First-principles data

* In2GaP3 (P3m1), on the lattice of In2AlP3: PBEsol average nearest-neighbor distance ⟨d_NN⟩ 2.448 Å, mean distance between the gallium site and the 4 closest atoms 2.423 Å
* Sn5MgO6 (P4mm), +2.25% biaxial strain in the (001) plane, other dimensions held: r²SCAN+D3(BJ) average nearest-neighbor distance ⟨d_NN⟩ 2.179 Å, shortest Sn–X distance (X in the first shell) 2.223 Å, longest Sn–X distance (X = first-shell neighbor) 2.267 Å
* MgIn2O4 (magnesium indium oxide) (#227), in the MgRh2O4 lattice: PBEsol average nearest-neighbor distance ⟨d_NN⟩ 1.966 Å, mean distance between the indium site and the 6 closest atoms 2.109 Å
* MgZnO2 (Cmmm), +1.6% biaxial strain in the (001) plane, other dimensions held: PBE average nearest-neighbor distance ⟨d_NN⟩ 1.989 Å, shortest O–X distance (X in the first shell) 1.978 Å, longest O–X distance (X = first-shell neighbor) 2.050 Å
* WCu (#65), in the WAg lattice: PBEsol average nearest-neighbor distance ⟨d_NN⟩ 2.664 Å, mean distance between the copper site and the 14 closest atoms 2.945 Å
* Ag6AlBi (#25), in the Ag6InBi lattice: PBE average nearest-neighbor distance ⟨d_NN⟩ 2.920 Å, mean distance between the aluminum site and the 12 closest atoms 3.001 Å
* InCuH2O2 (#115), in the NaCuH2O2 lattice: PBE average nearest-neighbor distance ⟨d_NN⟩ 1.408 Å, mean distance between the indium site and the 4 closest atoms 2.251 Å
* SnCdS2 (#6), in the SnZnS2 lattice: rVV10 average nearest-neighbor distance ⟨d_NN⟩ 2.542 Å, mean distance between the cadmium site and the 3 closest atoms 2.517 Å